Within DFT-r2SCAN, C2CeO6 (No. 122) is found to have a 5d-projected electron count per Ce site in the occupied bands of 1.4, an occupied Ce 5d band centre relative to the VBM of -4.57 eV, a 4f-projected electron count per Ce site in the occupied bands of 0.9, an occupied Ce 4f band centre relative to the VBM of -1.41 eV, a 2p-projected electron count per C site in the occupied bands of 1.3 and an occupied C 2p band centre relative to the VBM of -5.71 eV.
GeHfRu (No. 189) was studied in DFT-r2SCAN, where its 4p-projected electron count per Ge site in the occupied bands equals 3.0 and its centroid of the occupied Ge 4p PDOS (EF = 0) equals -3.98 eV.
TiRhPtAl (I-4m2) was studied in DFT-r2SCAN, where its 3p-projected electron count per Al site in the occupied bands equals 2.4 and its centroid of the occupied Al 3p PDOS (EF = 0) equals -4.20 eV.
Within DFT-r2SCAN, AuIn3La2 (No. 25) is found to have a 5s-projected electron count per In site in the occupied bands of 1.1, a centroid of the occupied In 5s PDOS (EF = 0) of -5.90 eV, a 5p-projected electron count per In site in the occupied bands of 2.1 and a centroid of the occupied In 5p PDOS (EF = 0) of -2.27 eV.
CuAgAu2 (P4/mmm) was studied in DFT-r2SCAN, where its 3d-projected electron count per Cu site in the occupied bands equals 9.8, its centroid of the occupied Cu 3d PDOS (EF = 0) equals -2.52 eV, its 4d-projected electron count per Ag site in the occupied bands equals 9.9, its centroid of the occupied Ag 4d PDOS (EF = 0) equals -4.65 eV, its 5d-projected electron count per Au site in the occupied bands equals 9.8 and its centroid of the occupied Au 5d PDOS (EF = 0) equals -4.63 eV.
Within r2SCAN+rVV10, Cs2I6K3Rb (No. 12) is found to have a 5p-projected electron count per I site in the occupied bands of 5.7 and an occupied I 5p band centre relative to the VBM of -0.48 eV.
Within DFT-r2SCAN, Al23Gd4Ni6 (No. 12) is found to have a 3p-projected electron count per Al site in the occupied bands of 2.2 and a centroid of the occupied Al 3p PDOS (EF = 0) of -3.80 eV.
Ce7Ni3 (No. 186) was studied in DFT-r2SCAN, where its 5d-projected electron count per Ce site in the occupied bands equals 2.4, its centroid of the occupied Ce 5d PDOS (EF = 0) equals -1.53 eV, its 4f-projected electron count per Ce site in the occupied bands equals 1.1, its centroid of the occupied Ce 4f PDOS (EF = 0) equals -0.42 eV, its 3d-projected electron count per Ni site in the occupied bands equals 8.8 and its centroid of the occupied Ni 3d PDOS (EF = 0) equals -2.31 eV.
Within DFT-r2SCAN, TiV2W (No. 225) is found to have a 3d-projected electron count per Ti site in the occupied bands of 2.9, a centroid of the occupied Ti 3d PDOS (EF = 0) of -1.69 eV, a 3d-projected electron count per V site in the occupied bands of 3.9, a centroid of the occupied V 3d PDOS (EF = 0) of -1.54 eV, a 5d-projected electron count per W site in the occupied bands of 5.2 and a centroid of the occupied W 5d PDOS (EF = 0) of -2.05 eV.
Within DFT-r2SCAN, Ba2InPd2 (No. 15) is found to have a 5p-projected electron count per In site in the occupied bands of 2.6 and a centroid of the occupied In 5p PDOS (EF = 0) of -1.81 eV.
FeMgRh2 (No. 225) was studied in DFT-r2SCAN, where its 3d-projected electron count per Fe site in the occupied bands equals 6.4, its centroid of the occupied Fe 3d PDOS (EF = 0) equals -3.45 eV, its 4d-projected electron count per Rh site in the occupied bands equals 8.6 and its centroid of the occupied Rh 4d PDOS (EF = 0) equals -2.22 eV.
Within DFT-r2SCAN, As2O7Zn2 (No. 15) is found to have a 3d-projected electron count per Zn site in the occupied bands of 9.9, an occupied Zn 3d band centre relative to the VBM of -4.04 eV, a 4s-projected electron count per As site in the occupied bands of 0.5, an occupied As 4s band centre relative to the VBM of -9.29 eV, a 4p-projected electron count per As site in the occupied bands of 1.2 and an occupied As 4p band centre relative to the VBM of -5.25 eV.
Within DFT-r2SCAN, Nb4Ni5Sn5 (No. 82) is found to have a 4d-projected electron count per Nb site in the occupied bands of 4.3, an occupied Nb 4d band centre relative to the VBM of -2.08 eV, a 3d-projected electron count per Ni site in the occupied bands of 8.8, an occupied Ni 3d band centre relative to the VBM of -2.19 eV, a 5s-projected electron count per Sn site in the occupied bands of 1.4 and an occupied Sn 5s band centre relative to the VBM of -7.51 eV.
AlCu6Sc2 (No. 164) was studied in DFT-r2SCAN, where its 3d-projected electron count per Sc site in the occupied bands equals 1.9, its centroid of the occupied Sc 3d PDOS (EF = 0) equals -2.11 eV, its 3d-projected electron count per Cu site in the occupied bands equals 9.7, its centroid of the occupied Cu 3d PDOS (EF = 0) equals -3.32 eV, its 3p-projected electron count per Al site in the occupied bands equals 3.0 and its centroid of the occupied Al 3p PDOS (EF = 0) equals -3.05 eV.
CuF2O3Re (No. 11) was studied in DFT-r2SCAN, where its 2p-projected electron count per F site in the occupied bands equals 5.6 and its occupied F 2p band centre relative to the VBM equals -5.23 eV.
Within DFT-r2SCAN, AlPt9V2 (No. 123) is found to have a 3d-projected electron count per V site in the occupied bands of 3.7, a centroid of the occupied V 3d PDOS (EF = 0) of -2.44 eV, a 5d-projected electron count per Pt site in the occupied bands of 8.9, a centroid of the occupied Pt 5d PDOS (EF = 0) of -3.88 eV, a 3p-projected electron count per Al site in the occupied bands of 2.1 and a centroid of the occupied Al 3p PDOS (EF = 0) of -5.15 eV.
Within DFT-r2SCAN, Al2AuBa (No. 63) is found to have a 5p-projected electron count per Ba site in the occupied bands of 6.0, a centroid of the occupied Ba 5p PDOS (EF = 0) of -13.90 eV, a 5d-projected electron count per Au site in the occupied bands of 9.6, a centroid of the occupied Au 5d PDOS (EF = 0) of -5.69 eV, a 3p-projected electron count per Al site in the occupied bands of 2.6 and a centroid of the occupied Al 3p PDOS (EF = 0) of -2.78 eV.
Within DFT-r2SCAN, CdCuGaS3 (No. 8) is found to have a 4p-projected electron count per Ga site in the occupied bands of 1.7, a 3p-projected electron count per S site in the occupied bands of 4.9 and an occupied S 3p band centre relative to the VBM of -4.04 eV.
Within DFT-r2SCAN, OPdScY2 (No. 123) is found to have a 4d-projected electron count per Y site in the occupied bands of 2.0, a centroid of the occupied Y 4d PDOS (EF = 0) of -1.95 eV, a 3d-projected electron count per Sc site in the occupied bands of 1.6, a centroid of the occupied Sc 3d PDOS (EF = 0) of -2.15 eV, a 4d-projected electron count per Pd site in the occupied bands of 9.2 and a centroid of the occupied Pd 4d PDOS (EF = 0) of -3.08 eV.
Within DFT-r2SCAN, AuCrS4 (No. 10) is found to have a 5d-projected electron count per Au site in the occupied bands of 9.1, an occupied Au 5d band centre relative to the VBM of -5.08 eV, a 3d-projected electron count per Cr site in the occupied bands of 4.7, an occupied Cr 3d band centre relative to the VBM of -2.67 eV, a 3p-projected electron count per S site in the occupied bands of 4.5 and an occupied S 3p band centre relative to the VBM of -3.76 eV.
NaFeVSe3 (P21/m) was studied in DFT-r2SCAN, where its 3d-projected electron count per Fe site in the occupied bands equals 6.5, its centroid of the occupied Fe 3d PDOS (EF = 0) equals -3.24 eV, its 3d-projected electron count per V site in the occupied bands equals 3.7, its centroid of the occupied V 3d PDOS (EF = 0) equals -1.86 eV, its 4p-projected electron count per Se site in the occupied bands equals 4.8 and its centroid of the occupied Se 4p PDOS (EF = 0) equals -3.12 eV.
Within r2SCAN+rVV10, ordered Sr4Sb0.5As2.5 (No. 82) is found to have a 5s-projected electron count per Sb site in the occupied bands of 1.8, a centroid of the occupied Sb 5s PDOS (EF = 0) of -8.06 eV, a 5p-projected electron count per Sb site in the occupied bands of 4.7, a centroid of the occupied Sb 5p PDOS (EF = 0) of -1.06 eV, a 4s-projected electron count per As site in the occupied bands of 1.8 and a centroid of the occupied As 4s PDOS (EF = 0) of -9.08 eV.
Within r2SCAN+rVV10, C3H10CaCl2N2O4 (P-1) is found to have a 2p-projected electron count per C site in the occupied bands of 2.2, an occupied C 2p band centre relative to the VBM of -4.95 eV, a 2p-projected electron count per O site in the occupied bands of 4.9, an occupied O 2p band centre relative to the VBM of -3.11 eV, a 2p-projected electron count per N site in the occupied bands of 4.1 and an occupied N 2p band centre relative to the VBM of -4.80 eV.
Within DFT-r2SCAN, Al14Sr13 (No. 12) is found to have a 3p-projected electron count per Al site in the occupied bands of 2.8 and a centroid of the occupied Al 3p PDOS (EF = 0) of -1.77 eV.